Computed values

compound & symmetry & functional & result \\
\hline
Cs3VBr6 & R-3c & r2SCAN+U+rVV10 & absolute difference between majority- and minority-spin VBM energies 0.30 eV; spin splitting between the conduction band edges 1.24 eV \\
triclinic C$_{4}$H$_{8}$ClN$_{5}$ & P$\bar{1}$, #2 & HSE06 & calculated bandgap 4.81 eV \\